Computed values

| formula | space group | case | theory | result |
|---|---|---|---|---|
| tetragonal HfRh2Ga | No. 123 | neutral Hf-site vacancy (V_Hf), 32-atom supercell | DFT (PBEsol) | average DOS within approximately ±0.4 eV of the Fermi level 0.338 states/eV per atom |
| ilmenite-type MgGeO3 | R-3 | (10-11) surface, 16.4 Å film | vdW-DF-cx | ionization potential 6.01 eV |
| orthorhombic ordered In0.8Al0.2As0.2Sb0.8 | No. 44 | - | DFT (PBEsol) | computed bandgap 0.00 eV |
| monoclinic ordered Rb1.5K0.5ZnSn | No. 6 | Cs atom occupying a Rb lattice site (Cs_Rb) (site 3 of 3), substitution level 1/12 | TPSSh | computed width of the largest electronic gap close to EF 0.945 eV; computed electronic gap between occupied and empty levels 0.945 eV |